Computed values

RPBE run on Ni2SnV [No. 63], (010) face, slab: large finished: H adsorption energy (RPBE) = -0.10 eV, ΔE_OH* (RPBE) = 0.28 eV, RPBE adsorption energy of H relative to that of OH = -0.38 eV
RPBE run on GaGePd2 [No. 11], (011) face, slab: large finished: H adsorption energy (RPBE) = -0.02 eV, ΔE_CO* (RPBE) = -0.49 eV, RPBE adsorption energy of H relative to that of CO = 0.47 eV
RPBE run on Al2GaV [No. 139], (112) face finished: H adsorption energy (RPBE) = -0.20 eV
RPBE run on Er3GaGe2Ru2 [No. 63], (010) face finished: H adsorption energy (RPBE) = -0.46 eV, ΔE_NH2* (RPBE) = -0.98 eV, RPBE adsorption energy of H relative to that of NH2 = 0.52 eV
RPBE run on Cu16Ge6NiZn [No. 6], (001) face finished: H adsorption energy (RPBE) = -0.15 eV
RPBE run on IrPRh [No. 129], (101) face finished: H adsorption energy (RPBE) = -0.18 eV, S adsorption energy (RPBE) = -0.62 eV, hydrogen adsorption energy minus sulfur adsorption energy calculated with the RPBE functional = 0.44 eV
RPBE run on AuCaCoPt4Sn [No. 123], (112) face finished: H adsorption energy (RPBE) = -0.32 eV, ΔE_OH* (RPBE) = -0.02 eV, RPBE adsorption energy of H relative to that of OH = -0.30 eV
RPBE run on MnGa4 [Im-3m], (110) surface finished: H adsorption energy (RPBE) = -0.24 eV, ΔE_OH* (RPBE) = -0.49 eV, RPBE adsorption energy of H relative to that of OH = 0.25 eV